{"compound": "orthorhombic GaIn2P2As(100)", "space_group": "Imm2, no. 44", "system": "8.2 Å slab", "method": "DFT-PBEsol", "electron affinity χ [eV]": 3.99}
{"compound": "trigonal ordered Sc0.5Al0.5N(11-20)", "space_group": "P3m1, no. 156", "system": "8.3 Å slab", "method": "DFT (LDA)", "electron affinity χ [eV]": 2.38}
{"compound": "hexagonal Pb2RbAsBr2(11-20)", "space_group": "P-6m2, no. 187", "system": "6.4 Å slab", "method": "DFT-PBEsol", "electron affinity χ [eV]": 3.88}
{"compound": "tetragonal ordered LiCl0.5Br0.5(110)", "space_group": "P4/mmm, no. 123", "system": "10.7 Å slab", "method": "DFT-PBEsol", "electron affinity χ [eV]": 1.38}
{"compound": "orthorhombic MgSiN2", "space_group": "Pna21", "system": "(100) surface, 13.2 Å film", "method": "DFT-PBE", "electron affinity χ [eV]": 2.29}
{"compound": "tetragonal Al3PAs2(100)", "space_group": "I-4m2, no. 119", "system": "7.9 Å slab", "method": "DFT-r2SCAN", "electron affinity χ [eV]": 4.28}
{"compound": "rhombohedral GaAgNBr(11-20)", "space_group": "R3m, no. 160", "system": "5.0 Å slab", "method": "DFT-HSE06", "electron affinity χ [eV]": 4.46}
{"compound": "chalcopyrite AgGaSe2", "space_group": "I-42d", "system": "(110) surface, 8.6 Å film", "method": "HSE06@PBE", "electron affinity χ [eV]": 4.20}
{"compound": "orthorhombic MgGeN2(010)", "system": "16.6 Å slab", "method": "DFT-PBEsol", "electron affinity χ [eV]": 3.27}
{"compound": "Sc2AlN3", "space_group": "P-3m1", "system": "(10-10) surface, 10.8 Å film", "method": "DFT-PBE", "electron affinity χ [eV]": 2.99}
{"compound": "tetragonal ZrO2(100)", "space_group": "P42/nmc, no. 137", "system": "7.2 Å slab", "method": "DFT-PBE", "electron affinity χ [eV]": 2.45, "expt.": "ZrO2 (phase not stated): electron affinity = 2.5 eV"}
{"compound": "ordered SnSe0.5S1.5", "system": "freestanding sheet", "method": "DFT (LDA)", "electron affinity χ [eV]": 5.46}